Calculated properties

Within r2SCAN, BaLaIrO$_6$ (P312) is found to have a stiffness constant D in the magnon dispersion E = Dq² of 215 meV Å² and an A$_{exch}$ of 1.1 pJ/m.
TlAgMnBr$_5$ (C2/c) was studied in r2SCAN, where its stiffness constant D in the magnon dispersion E = Dq² equals 244 meV Å² and its A$_{exch}$ equals 1.6 pJ/m.
Within r2SCAN, Ti$_6$Mo$_2$Zn (C2/m) is found to have a stiffness constant D in the magnon dispersion E = Dq² of 385 meV Å² and an A$_{exch}$ of 3.5 pJ/m.
Within r2SCAN, Ni$_3$Ir (Pm$\bar{3}$m) is found to have a stiffness constant D in the magnon dispersion E = Dq² of 710 meV Å² and an A$_{exch}$ of 21 pJ/m.
Within r2SCAN, Pd$_3$Pt (I4/mmm) is found to have a stiffness constant D in the magnon dispersion E = Dq² of 937 meV Å² and an A$_{exch}$ of 11 pJ/m.
Within r2SCAN, Sr$_2$ScIrO$_6$ (C2/m) is found to have a stiffness constant D in the magnon dispersion E = Dq² of 266 meV Å² and an A$_{exch}$ of 1.7 pJ/m.
Within r2SCAN, MgPdRh$_2$O$_6$ (Cmmm) is found to have a stiffness constant D in the magnon dispersion E = Dq² of 571 meV Å² and an A$_{exch}$ of 3.5 pJ/m.
Within r2SCAN, KLi6RhO6 (R-3m) is found to have a stiffness constant D in the magnon dispersion E = Dq² of 224 meV Å² and an A$_{exch}$ of 1.3 pJ/m.
Within r2SCAN, KCr$_5$Se$_8$ (C2/m) is found to have a stiffness constant D in the magnon dispersion E = Dq² of 60 meV Å² and an A$_{exch}$ of 1.2 pJ/m.
eta-carbide W$_6$Fe$_6$C was studied in r2SCAN, where its stiffness constant D in the magnon dispersion E = Dq² equals 380 meV Å² and its A$_{exch}$ equals 13 pJ/m.
Sr3Ta2MoO9 (P-3m1) was studied in r2SCAN, where its stiffness constant D in the magnon dispersion E = Dq² equals 918 meV Å² and its A$_{exch}$ equals 3.7 pJ/m.
Within r2SCAN, YNi4Pt (Cmmm) is found to have a stiffness constant D in the magnon dispersion E = Dq² of 770 meV Å² and an A$_{exch}$ of 6.8 pJ/m.
Within r2SCAN, SrMnAsO6 (P312) is found to have a stiffness constant D in the magnon dispersion E = Dq² of 284 meV Å² and an A$_{exch}$ of 2.0 pJ/m.
Within r2SCAN+rVV10, Cr2S2ICl (Pmm2) is found to have a stiffness constant D in the magnon dispersion E = Dq² of 44 meV Å² and an A$_{exch}$ of 0.78 pJ/m.
ScV$_5$Ru$_6$ (Cmmm) was studied in r2SCAN, where its stiffness constant D in the magnon dispersion E = Dq² equals 970 meV Å² and its A$_{exch}$ equals 6.7 pJ/m.
Within r2SCAN, Fr$_2$CrI$_4$ (I4/mmm) is found to have a stiffness constant D in the magnon dispersion E = Dq² of 202 meV Å² and an A$_{exch}$ of 1.0 pJ/m.
Y2MgFe2 (Cmmm) was studied in r2SCAN, where its stiffness constant D in the magnon dispersion E = Dq² equals 742 meV Å² and its A$_{exch}$ equals 11 pJ/m.
Within r2SCAN, pyrochlore In$_2$Ir$_2$O$_7$ is found to have a stiffness constant D in the magnon dispersion E = Dq² of 417 meV Å² and an A$_{exch}$ of 2.7 pJ/m.
Sc6NiSn2 (P-62m) was studied in r2SCAN, where its stiffness constant D in the magnon dispersion E = Dq² equals 635 meV Å² and its A$_{exch}$ equals 4.9 pJ/m.
Within r2SCAN, Ba$_3$Ta$_2$MoO$_9$ (P$\bar{3}$m1) is found to have a stiffness constant D in the magnon dispersion E = Dq² of 1060 meV Å² and an A$_{exch}$ of 4.1 pJ/m.
Within r2SCAN, Rb$_3$AlF$_7$ (P4/mbm) is found to have a stiffness constant D in the magnon dispersion E = Dq² of 326 meV Å² and an A$_{exch}$ of 0.71 pJ/m.
Within r2SCAN, V$_2$CoB$_2$ (P4/mbm) is found to have a stiffness constant D in the magnon dispersion E = Dq² of 556 meV Å² and an A$_{exch}$ of 12 pJ/m.
Within r2SCAN, Y5In2Bi (I4/mcm) is found to have a stiffness constant D in the magnon dispersion E = Dq² of 1040 meV Å² and an A$_{exch}$ of 3.8 pJ/m.
Within r2SCAN, V$_2$WMn$_3$ (P4/mmm) (remark: may be wrong, to judge by measurements) is found to have a stiffness constant D in the magnon dispersion E = Dq² of 3810 meV Å² and an A$_{exch}$ of 39 pJ/m.